[r2SCAN meta-GGA] SnAu14Mg [Amm2]: states at Fermi level with spin-orbit coupling = 0.32 per eV per atom
[r2SCAN meta-GGA] Pd3HgH [Pm-3m]: states at Fermi level with spin-orbit coupling = 0.57 per eV per atom
[r2SCAN meta-GGA] ZrTa3Ru4 [Pmmm]: states at Fermi level with spin-orbit coupling = 0.77 per eV per atom, cohesive energy with spin-orbit coupling = 7.00 eV/atom
[r2SCAN meta-GGA] IrPtMg2O8 [Cmmm]: states at Fermi level with spin-orbit coupling = 0.41 per eV per atom, cohesive energy with spin-orbit coupling = 4.50 eV/atom
[r2SCAN meta-GGA] PtY4AsS2 [P2/m]: states at Fermi level with spin-orbit coupling = 0.50 per eV per atom
[r2SCAN meta-GGA] Sn2PdMg [P21/m]: states at Fermi level with spin-orbit coupling = 0.31 per eV per atom
[r2SCAN meta-GGA] Ir3HfBa4O12 [R-3m]: states at Fermi level with spin-orbit coupling = 0.39 per eV per atom
[r2SCAN meta-GGA] Fe3PtSb8 [P2/m]: states at Fermi level with spin-orbit coupling = 0.23 per eV per atom
[r2SCAN meta-GGA] VWP4 [Cm]: states at Fermi level with spin-orbit coupling = 0.32 per eV per atom, cohesive energy with spin-orbit coupling = 4.82 eV/atom
[r2SCAN meta-GGA] Y2Sc3Ir2 [C2/m]: states at Fermi level with spin-orbit coupling = 0.94 per eV per atom, cohesive energy with spin-orbit coupling = 5.40 eV/atom
[r2SCAN meta-GGA] CuHfLa [P4/nmm]: states at Fermi level with spin-orbit coupling = 0.89 per eV per atom, cohesive energy with spin-orbit coupling = 4.66 eV/atom
[r2SCAN meta-GGA] PtRh [I41/amd]: states at Fermi level with spin-orbit coupling = 1.49 per eV per atom, cohesive energy with spin-orbit coupling = 5.24 eV/atom
[r2SCAN meta-GGA] NiCo2IrSe8 [P2/m]: states at Fermi level with spin-orbit coupling = 0.23 per eV per atom
[r2SCAN meta-GGA] Pd14AgSb [P4/mmm]: states at Fermi level with spin-orbit coupling = 1.14 per eV per atom
[r2SCAN+rVV10] Ba2SrSnO [Imma]: states at Fermi level with spin-orbit coupling = 0.02 per eV per atom
[r2SCAN meta-GGA] Ag4Au4In [I4/mmm]: states at Fermi level with spin-orbit coupling = 0.27 per eV per atom